{"formula": "rhombohedral Ba1 Mn1 O3", "sg": "#160", "experiment": "Ba1 Mn1 O3 (hexagonal, P63/mmc): ordered moment 3 μB (for Mn, 1.8 K)", "xc": "optB88-vdW", "maximum site-projected spin moment [μ_B]": 2.540}
{"formula": "Mn2GeI6", "sg": "P-31m", "case": "neutral Mn-on-I antisite, 27-atom cell, from the pure elements", "xc": "DFT (LDA)", "remark": "not the ground state", "ΔEf [eV]": 4.1}
{"formula": "cubic Co1 Pt1 Zn2", "sg": "#225", "case": "(110) surface, 6.2 Å thick film", "xc": "HSE03", "remark": "doubtful: it includes the strain energy of another functional's geometry", "E_surf [J m-2]": 0.3}
{"formula": "YO2", "sg": "C2/m", "case": "(010) surface, 5.6 Å film", "xc": "hybrid DFT (HSE06)", "mean distance to the closest neighbouring atom [angstrom]": 1.927, "film thickness (nucleus to nucleus) [angstrom]": 3.681, "min. internuclear distance [angstrom]": 1.437}
{"formula": "tetragonal Al1 Cu1 Nb1", "sg": "#107", "case": "(100) surface, 7.2 Å thick film", "xc": "HISS", "remark": "doubtful: it includes the strain energy of another functional's geometry", "E_surf [J m-2]": 2.5}
{"formula": "monoclinic Al7 As6 B2 In1 N4", "sg": "#6", "xc": "hybrid DFT (HSE06)", "DOS near EF (about ±0.4 eV) [states/eV per atom]": 0.124}
{"formula": "tetragonal Al1 Rh2 Ta1", "sg": "#139", "case": "(100) surface, 10.1 Å thick film", "xc": "DFT (r2SCAN)", "calculated band gap Eg [eV]": 0.0}
{"formula": "hexagonal Au1 Mn4 N2 Ni1", "sg": "#187", "xc": "hybrid DFT (HSE06)", "maximum site-projected spin moment [μ_B]": 3.611}
{"formula": "tetragonal Al1 Ga2 Hf2", "sg": "#127", "case": "scandium-on-hafnium substitution (ScHf), substituted fraction x = 1/16", "xc": "DFT (r2SCAN)", "ΔE_sub [eV]": -0.5}
{"formula": "rhombohedral Al1 Ga3 N2 P2", "sg": "#160", "xc": "r²SCAN+SOC", "remark": "doubtful: it includes the strain energy of another functional's geometry", "formation enthalpy [eV atom⁻¹]": -0.4}
{"formula": "Cu2SiSe4", "sg": "I-42m", "case": "(101) surface, 4.7 Å film", "xc": "DFT-PBEsol", "E_surf [J m-2]": 0.4}
{"formula": "cubic Al1 Co2 Mn1", "sg": "#225", "case": "iron-on-cobalt substitution (FeCo), substituted fraction x = 1/16", "xc": "DFT (r2SCAN)", "remark": "doubtful: it includes the strain energy of another functional's geometry", "ΔE_sub [eV]": 1.0}
{"formula": "rhombohedral Bi2 Ca1 O6 Sn1", "sg": "#146", "case": "titanium-on-tin substitution (TiSn), substituted fraction x = 1/4", "xc": "DFT (LDA)", "calculated largest spacing between adjacent energy levels near the Fermi level [eV]": 2.774, "calculated E_gap (HOMO-LUMO) [eV]": 2.774}
{"formula": "CdZn2Te3", "sg": "Cmc21", "case": "(100) surface, 13.1 Å film", "xc": "DFT (r2SCAN)", "E_vac − E_CBM [eV]": 3.4}
{"formula": "tetragonal Ba2 Ir1 O4", "sg": "#123", "case": "neutral barium vacancy (VBa), pure-element reservoirs, 28-atom supercell", "xc": "hybrid DFT (HSE06)", "remark": "not the ground state; doubtful: it includes the strain energy of another functional's geometry", "ΔEf [eV]": 7.2}
{"formula": "TaSn3S2Se6", "sg": "P3m1", "case": "neutral Se vacancy (site 1 of 6), 48-atom cell", "xc": "r²SCAN+D3(BJ)", "average nearest-neighbor outward relaxation at the defect site [angstrom]": 0.421, "largest host-atom relaxation distance [angstrom]": 0.486}